{"formula": "P impurity at the (11-21) symmetric tilt boundary with [1-100] tilt axis in hexagonal close-packed Ru", "case": "solute concentration at the boundary of 1 atom/0.84 nm²", "xc": "DFT-PBEsol", "remark": "the same calculation in r2SCAN missed its lab check", "energy change on moving the solute from a substitutional site in bulk Ru to the most stable segregation site [eV]": -1.14}